{"compound": "L12 VRh₃", "system": "tin at the vanadium position (Sn_V), 1 out of 8", "method": "r²SCAN", "density of states within about 0.4 eV of the Fermi level [states/eV per atom]": 0.683}
{"compound": "ordered Ge₀.₇Si₀.₃", "space_group": "I-4m2", "system": "gallium at the germanium position (Ga_Ge) (site 3 of 4), 1 out of 21", "method": "HSE06", "remark": "doubtful: the k-mesh, or the interpolation on it, may be too coarse", "calculated widest gap near the Fermi level [eV]": 0.689}